{"compound": "β-PbO2", "space_group": "P42/mnm", "system": "C substituting for O, 3.12% C", "method": "hybrid DFT (HSE06)", "calculated electronic gap between occupied and empty levels [eV]": 0.139}
{"compound": "NaLaSe2", "space_group": "R-3m", "system": "(10-10) surface, 12.5 Å film", "method": "sX-LDA", "valence band maximum below the vacuum level [eV]": 5.21}
{"compound": "LiCaAs (lithium calcium arsenide)", "system": "(001)-oriented slab, ≈8 Å thick, Ca → Cd substitution at the outermost Ca sites", "method": "hybrid DFT (HSE06)", "calculated bandgap [eV]": 1.54}
{"compound": "tetragonal Ti2TaNbRu2Al10", "space_group": "I4/mmm, No. 139", "method": "optB88-vdW", "formation energy from the elements [eV atom⁻¹]": -0.32}
{"compound": "ScFeGe", "space_group": "I4/mmm", "method": "PBEsol+DMFT", "maximum long-time d-shell magnetic moment in the paramagnetic phase [μB]": 0.297, "largest equal-time local magnetic moment of any d shell [μB]": 1.731, "quasiparticle mass renormalisation": 1.432}
{"compound": "Sr2NbN3", "space_group": "C2/c", "system": "(001) surface, 12.5 Å film", "method": "TASK", "valence band maximum below the vacuum level [eV]": 3.74}
{"compound": "monoclinic rubidium hydrosulfide", "space_group": "P21/m, No. 11", "system": "(010) surface plane, d_slab = 5.0 Å", "method": "r²SCAN+D3(BJ)", "valence band maximum below the vacuum level [eV]": 4.93}
{"compound": "orthorhombic Mn-Co-Al compound Mn2Co3Al", "space_group": "Cmmm, No. 65", "method": "DFT (PBEsol)", "V/N [A^3/atom]": 11.1}
{"compound": "monoclinic Pd-Ag compound Pd5Ag7", "space_group": "C2/m, No. 12", "system": "(100) surface plane, d_slab = 12.9 Å", "method": "DFT (r2SCAN)", "mean nearest-neighbour (NN) spacing [Å]": 2.792, "height difference between the highest and lowest nuclei in the film [Å]": 11.35, "shortest interatomic contact [Å]": 2.744}
{"compound": "monoclinic BaPdO3 (barium palladium oxide)", "space_group": "C2/m, No. 12", "system": "(100) surface plane, d_slab = 19.5 Å", "method": "MS0", "calculated bandgap [eV]": 2.25}
{"compound": "tetragonal La2Fe2GeSi", "space_group": "P4mm, No. 99", "system": "neutral Fe-on-Ge antisite defect (Fe_Ge), 24-atom simulation cell", "method": "DFT (r2SCAN)", "remark": "doubtful: the cells may be in different spin or electronic states, so their differences needn't come from the stated change", "D(E) averaged from about 0.4 eV below to about 0.4 eV above E_F [states/eV per atom]": 0.844, "total magnetization of the cell [μB]": 22.11}
{"compound": "monoclinic Zr2Ti3Si4 (zirconium titanium silicide)", "space_group": "P21/c, No. 14", "system": "Ge-for-Si substitution (Ge_Si) (next to 1 Si, 5 Ti and 3 Zr), 1/16 substitution", "method": "vdW-DF-C09", "D(E) averaged from about 0.4 eV below to about 0.4 eV above E_F [states/eV per atom]": 0.624}
{"compound": "monoclinic W4Mo2C3 (tungsten molybdenum carbide)", "space_group": "Cm, No. 8", "system": "(010) surface plane, d_slab = 13.5 Å", "method": "DFT (r2SCAN)", "work function [eV]": 4.55}
{"compound": "Ta2CrS6", "space_group": "C2/m", "system": "sheet, 1 layer", "method": "r²SCAN+D3(BJ)", "work function [eV]": 5.33}
{"compound": "tetragonal Sr2TaO4 (strontium tantalum oxide)", "space_group": "I4/mmm, No. 139", "system": "(100) surface plane, d_slab = 10.0 Å", "method": "hybrid DFT (HSE06)", "D(E) averaged from about 0.2 eV below to about 0.2 eV above E_F [states/eV per atom]": 0.277}
{"compound": "hexagonal Y-Ni-Sn compound Y6NiSn2", "space_group": "P-62m, No. 189", "method": "DFT (PBEsol)", "D(E) averaged from about 0.4 eV below to about 0.4 eV above E_F [states/eV per atom]": 1.234}
{"compound": "Na3LiCa4Tl4Sn4", "space_group": "P-43m", "method": "DFT (PBEsol)", "formation energy from the elements [eV atom⁻¹]": -0.42}
{"compound": "orthorhombic Ti-Au-Ga compound Ti6AuGa5", "space_group": "Immm, No. 71", "system": "(001) surface plane, d_slab = 17.7 Å", "method": "hybrid DFT (HSE06)", "calculated bandgap [eV]": 0.00}
{"compound": "B2 iron monosilicide", "method": "HISS", "D(E) averaged from about 0.2 eV below to about 0.2 eV above E_F [states/eV per atom]": 0.064}
{"compound": "monoclinic Ca-Au-Al compound CaAu8Al4", "space_group": "C2/m, No. 12", "system": "neutral Al vacancy (V_Al), supercell size: 26 atoms, reference: pure elements", "method": "hybrid DFT (HSE06)", "remark": "doubtful: it includes the strain energy of another functional's geometry", "E_f [eV]": 1.37}
{"compound": "monoclinic NbMoS2Se2", "space_group": "Cm, No. 8", "system": "atomically thin sheet, 2 layers thick", "method": "DFT (LDA)", "D(E) averaged from about 0.2 eV below to about 0.2 eV above E_F [states/eV per atom]": 0.585}
{"compound": "monoclinic K2HOCl", "space_group": "P21/m, No. 11", "system": "(100) surface plane, d_slab = 12.1 Å", "method": "DFT (PBEsol)", "γ_surf [J/m²]": 0.20}
{"compound": "tetragonal Sr2Ru2O7 (strontium ruthenium oxide)", "space_group": "I41/amd, No. 141", "method": "DFT (PBEsol)", "lattice constant a [Å]": 7.319, "cell parameter along the c axis [Å]": 10.35}
{"compound": "tetragonal V-Pt compound VPt7", "space_group": "I4/mmm, No. 139", "system": "(100) surface plane, d_slab = 9.7 Å", "method": "hybrid DFT (HSE06)", "magnetic moment [μ_B/atom]": 0.15}